MgY2Au (space group No. 123), (110) facet, slab thickness = 10.4 Å by GGA-PBEsol → surface energy γ 1.08 J/m2
Rh4Zn3Sb (space group No. 139), (100) facet, slab thickness = 4.3 Å by r²SCAN → surface energy γ 1.63 J/m2
Pb3SnS4 (space group No. 31), N_{S} (site 2 of 3), 1 out of 16 by vdW-DF-cx → calculated width of the largest electronic gap close to EF 0.230 eV, calculated HOMO-LUMO energy gap ΔEHL 0.000 eV
YScN2 (space group No. 160) by HISS → calculated width of the largest electronic gap close to EF 1.428 eV, calculated HOMO-LUMO energy gap ΔEHL 1.428 eV